Calculated properties

single Ge dopant replacing a host atom 1.8 Å under the Rh(100) surface by RPBE on rescaled rev-vdW-DF2 geometries (remark: the same calculation in rev-vdW-DF2 missed its lab check on pure metals) => E$_{sub}$ (Ge replacing Rh, solid Ge and Rh as references) -0.78 eV, segregation energy ΔE$_{seg}$ referenced to a like site 3.7 Å beneath the surface (negative values favour this site) -0.19 eV
O in place of one Co atom 0.7 Å below the Si-terminated CoSi2(111) surface, O relaxes off the site by rev-vdW-DF2 (remark: this method missed its lab check on pure metals; the thin clean slab is slightly more stable with its upper planes slid) => substitution energy with O referenced to gas-phase H$_2$O minus H$_2$ and Co to ferromagnetic bulk Co 1.20 eV, segregation energy ΔE$_{seg}$ referenced to a like site 3.8 Å beneath the surface (negative values favour this site) -0.75 eV
single Sn-for-Ta substitution 3.3 Å under the terminating Si plane of TaSi$_2$(10$\bar{1}$2) by rev-vdW-DF2 (remark: this method missed its lab check on pure metals; metastable, as a structure with a displaced host atom lies lower) => formation energy of substitutional Sn on the Ta site (relative to bulk solid α-Sn and Ta) 4.20 eV
Pt in place of one Mo atom 4.4 Å below the Mo(110) surface by rev-vdW-DF2 (remark: this method missed its lab check on pure metals) => E$_{sub}$ (Pt replacing Mo, solid Pt and Mo as references) 0.34 eV
(112) slab of tetragonal MoSi$_2$ with one Ta atom substituted at the Mo site 3.1 Å below its Si-terminated surface by BEEF-vdW on rescaled rev-vdW-DF2 geometries (remark: the same calculation in rev-vdW-DF2 missed its lab check on pure metals) => E$_{sub}$ (Ta replacing Mo, solid Ta and Mo as references) 0.51 eV, segregation energy ΔE$_{seg}$ referenced to a like site 5.0 Å beneath the surface (negative values favour this site) -0.05 eV
single Nb-for-Sc substitution 0.2 Å under the mixed Al–Sc termination of Al$_3$Sc(111) by BEEF-vdW on rescaled rev-vdW-DF2 geometries (remark: the same calculation in rev-vdW-DF2 missed its lab check on pure metals; run without spin, though it may be magnetic) => E$_{sub}$ (Nb replacing Sc, solid Nb and Sc as references) 0.17 eV, segregation energy ΔE$_{seg}$ referenced to a like site 4.9 Å beneath the surface (negative values favour this site) -0.30 eV
O in place of one Si atom in the top plane of the Ni/Si-terminated NiSi(111) surface, axes b < a < c, O relaxes off the site by r2SCAN+rVV10 on rescaled rev-vdW-DF2 geometries (remark: the same calculation in rev-vdW-DF2 missed its lab check on pure metals) => substitution energy ΔE$_{sub}$ (O reservoir: H$_2$O gas minus H$_2$, Si reservoir: solid Si) 0.37 eV
Pd-site Pt in amorphous Pd$_{78}$Cu$_6$Si$_{16}$, mean over sites by PBEsol on r2SCAN geometries (remark: not checked against measurements; a learned potential made the glass) => E$_{sub}$ (vs. bulk Pt and bulk Pd) 0.03 eV